Calculated properties

Within r²SCAN, titanium mononitride (space group Fm$\bar{3}$m, No. 225) ((001)[110] shear loading, all other σ$_{ij}$ = 0) is found to have an ε$_{⊥}$ (normal to the slip plane) at shear strain γ = 1.4% of 0.0 %, an ε$_{⊥}$ (normal to the slip plane) at shear strain γ = 3.5% of 0.0 %, an ε$_{⊥}$ (normal to the slip plane) at shear strain γ = 7% of 0.1 %, an ε$_{⊥}$ (normal to the slip plane) at shear strain γ = 10.5% of 0.3 %, an ε$_{⊥}$ (normal to the slip plane) at shear strain γ = 14% of 0.6 % and an ε$_{⊥}$ (normal to the slip plane) at shear strain γ = 17.5% of 1.2 %.
nickel monosilicide (space group Pnma, No. 62) (MnP structure with b < a < c, under (001) biaxial tension, equal in-plane strains, zero out-of-plane normal stress) was studied in r²SCAN, where its ε$_{zz}$ at ε$_{xx}$ = ε$_{yy}$ = 10% equals -12.4 %, its ε$_{zz}$ at ε$_{xx}$ = ε$_{yy}$ = 11.2% equals -14.2 %, its ε$_{zz}$ at ε$_{xx}$ = ε$_{yy}$ = 11.7% equals -14.9 %, its ε$_{zz}$ at ε$_{xx}$ = ε$_{yy}$ = 12% equals -15.2 %, its ε$_{zz}$ at ε$_{xx}$ = ε$_{yy}$ = 12.5% equals -15.8 % and its ε$_{zz}$ at ε$_{xx}$ = ε$_{yy}$ = 13% equals -16.3 %.